r²SCAN shifted to the HSE06 gap gives KNaNbOF5 (space group P4/nmm) a photon energy hν at the 1 per micron onset of direct absorption of 6.62 eV, a calculated E_onset − E_g of 0.12 eV, a photon energy hν at the 10 per micron onset of direct absorption of 7.89 eV, a linear absorption coefficient (direct transitions, 589 nm) of 0.00 per μm and an ideal solar cell efficiency for a 0.5 μm thick absorber with direct absorption only of 0.0 %.